Calculated properties

iridium monosilicide (Pnma), Cl_i migration, highest saddle point for 1D diffusion parallel to [010], Cl adjacent to 3 Si and 2 Ir, host Si moved off lattice positions by r2SCAN -> partial charge on chlorine from Bader analysis -0.88 e, V_Bader(Cl) 14.6 Å3
V_O + F near the interface of o-Hf0.5Zr0.5O2(100) on amorphous SiO2, 5.9 Å from interface 1, on the orthorhombic Hf0.5Zr0.5O2 side by HISS (remark: one site in one model; shallow levels aren't counted) -> equilibrium defect charge state for E_F at the orthorhombic Hf0.5Zr0.5O2 VBM 1 e, favoured charge state with the Fermi level at the conduction band edge of orthorhombic Hf0.5Zr0.5O2 0.00 e
*CH2C + *O → *CHC + *OH on Rh(100) by r²SCAN+rVV10//rev-vdW-DF2 (remark: the same calculation in rev-vdW-DF2 missed its lab check) -> activation barrier from reactants adsorbed at infinite separation 0.95 eV
hydroxylated monoclinic HfO2(001), with 7.6 bridging OH per nm², ordered monolayer of the aminosilane C16H37NSi (O-H* + R-SiMe2(NMe2) → O-SiMe2R* + HNMe2, R = dodecyl), 2.53 molecules per nm², 2 per cell by optB88-vdW on rev-vdW-DF2 geometries (remark: not checked against measurements) -> grafting energy per molecule from the vapour onto the ungrafted surface (favourable when negative) -2.07 eV
Ir(MeCp) adsorbed on Ir(111) precovered with 3.7 N per nm², surface cell area 1.61 nm² by RPBE//rev-vdW-DF2 (remark: the same calculation in rev-vdW-DF2 missed its lab check on clean surfaces; the clean surface's cell may differ in width) -> change in adsorption energy relative to the clean surface (positive = weaker binding) 0.10 eV
surface reaction CH3NH2_ads → CH3_ads + NH2_ads on Mo5Si3(110), Si termination by harmonic transition-state theory on r²SCAN+rVV10//rev-vdW-DF2 (remark: the same calculation in rev-vdW-DF2 missed its lab check on barriers; only an estimate, as no saddle converged) -> log10 of the forward rate coefficient in s⁻¹ at 200 °C -2.6, log10 of the forward rate coefficient in s⁻¹ at 300 °C 0.2, log10 of the forward rate coefficient in s⁻¹ at 400 °C 2.2, log10(k_rev/s⁻¹) at 300 °C, per site at unit coverages -10.3, base-10 logarithm of the reactive sticking coefficient at 300 °C -6.9
purple plague (Fm-3m), Zn_Au center by optB86b-vdW on r²SCAN geometries (remark: not checked against measurements) -> Zn impurity formation energy, referenced to bulk Zn and bulk Au 1.43 eV
As vacancy near the heterointerface of Al0.25Ga0.75As grown pseudomorphically on GaAs(001), 6.4 Å into the GaAs from interface 1, at a site bonded to 4 Ga, Fermi level at the VBM of GaAs, against grey As by HSE06 (remark: one site in one model; the defect moves or rebonds away from this site; not converged with the cell's size; not checked against measurements) -> formation energy, charge state -2 5.54 eV, formation energy, charge state -3 6.26 eV
clean wurtzite ZnO(10-10) surface, ligand transfer O* + BF3 → O-BF2* + F*, which hands F to a top Zn atom (originally bonded to 3 O), 1.34 nm² surface cell by transition-state theory on ωB97M-V//r²SCAN+rVV10 (remark: not checked against measurements; a higher saddle may lie on the way; the saddle covers only a later part of the step) -> log10 of the kinetic constant in s⁻¹ for the adsorbed molecule passing over the barrier at 150 °C 7.3, log10 of the kinetic constant in s⁻¹ for the adsorbed molecule passing over the barrier at 250 °C 8.5, log10 of the kinetic constant in s⁻¹ for the adsorbed molecule passing over the barrier at 350 °C 9.3
the reaction O2* → 2 O* on Ru(0001) precovered with 5.9 Cl per nm², 1.02 nm² cell by harmonic transition-state theory on RPBE//rev-vdW-DF2 -> log10 of the forward rate coefficient in s⁻¹ at 200 °C 12.6, log10 of the forward rate coefficient in s⁻¹ at 300 °C 12.7, log10 of the forward rate coefficient in s⁻¹ at 400 °C 12.8, log10(k_rev/s⁻¹) at 300 °C, per site at unit coverages -14.8
the reaction HfH(NH2)Cl2* → Hf(NH2)Cl2* + H* on Hf/N-terminated HfN(100) by harmonic transition-state theory on RPBE//rev-vdW-DF2 -> log10 of the forward rate coefficient in s⁻¹ at 200 °C -2.0, log10 of the forward rate coefficient in s⁻¹ at 300 °C 0.7, log10 of the forward rate coefficient in s⁻¹ at 400 °C 2.7, log10(k_rev/s⁻¹) at 300 °C, per site at unit coverages 8.6
BCl3 on α-cristobalite SiO2 (101) with 4.9 Cl per square nanometre, intact molecule, surface coverage 0.61 nm^-2 by r²SCAN+rVV10 -> surface deformation energy 0.01 eV, E(adsorbate in adsorbed geometry) − E(relaxed free adsorbate) 0.00 eV, adsorbate-surface interaction energy E_int at the adsorbed geometry -0.31 eV, nonlocal correlation contribution to the adsorption energy (dispersion) -0.24 eV, zero-point energy change upon adsorption (ΔZPE) 0.01 eV, largest harmonic wavenumber of the adsorbed species 950 cm^-1